DFT (PBEsol) run on tetragonal La-In-Ag-Zn compound La6InAgZn4 (I4/mmm), on the lattice of Y6InAgZn4 (remark: without LO-TO splitting) finished: highest Γ-point phonon frequency = 178 cm-1
PET-MAD-S 1.6 (machine-learned potential) run on orthorhombic francium platinum hydride (FrPtH2) (Cmcm) finished: lowest zone-centre optic mode frequency (negative when imaginary) = 41.03 cm-1
rev-vdW-DF2 run on monoclinic ScTeSe (Cm) (remark: doubtful: it includes the strain energy of another functional's geometry) finished: mixing energy relative to ScSe2 and ScTe2 in the C2/m structure = 29.03 meV per atom
DFT (PBEsol) run on tetragonal Ir-Pt compound Ir5Pt3 (P4/mmm), at 7.5 GPa finished: electronic density of states near the Fermi level (within about 0.2 eV) = 1.210 states/eV per atom